reaction Rh(acac)(CO)2* → Rh(acac)(CO)* + CO* on Rh(211) precovered with 1.7 acac per nm², 1.78 nm² cell, acac: acetylacetonate | rev-vdW-DF2 | r(Rh···C) of the scissile bond in the transition structure 2.48 Å | imaginary frequency of the transition state (magnitude, rigid slab) 125 cm-1 | Bader charge on the adsorbate in the transition state (net) -0.95 e | zero-point vibrational energy correction to the forward reaction barrier -0.11 eV